Simulation summary

* ferroelectric orthorhombic HfO₂, Ti_Hf defect, charge +1, spin 1/2, about C1 symmetry, nucleus: Hf with 7 O at 2.02 to 2.22 Å, 3.16 Å from the atom with the most spin: r2SCAN on HSE06 geometries (remark: a lower, rearranged state exists; the electron may be partly the host's own) Voronoi atomic spin population ρ -0.005 electrons
* hexagonal La2O3 (P-3m1), Hf on La's site next to interstitial O, charge 0, spin 1/2, about Cs symmetry, nucleus: La with 7 O at 2.28 to 2.78 Å, 5.49 Å from the atom with the most spin: HSE06 hybrid DFT (remark: this charge is never the stable one) Voronoi atomic spin population ρ 0.001 electrons
* 4H-SiC (P6₃mc, #186), chlorine on the carbon site paired with vanadium on the silicon site, 4H polytype, charge +2, spin 1, on the quasi-cubic site of C and the quasi-cubic site of Si, about C3v symmetry, nucleus: C with 4 Si at 1.87 to 1.89 Å, 4.02 Å from the atom with the most spin, mean of 6 alike: r2SCAN on HSE06 geometries Voronoi atomic spin population ρ 0.008 electrons